Calculated properties

a parallel bilayer of CdI2-type PbCl2 on InSe with its upper layer shifted 7/12 of the cell's long diagonal from AbbA AbC stacking (sites lettered from the bottom, anions in capitals, strained to a common lattice, AbbA BcA is at 1/3) was studied in r²SCAN+rVV10 (remark: not checked against measurements), where its energy relative to AbbA BcA stacking equals 5.85 meV per unit cell, its interlayer spacing between the facing atomic planes equals 3.067 Å and its electrostatic potential step (vacuum above minus below) equals 34.2 mV.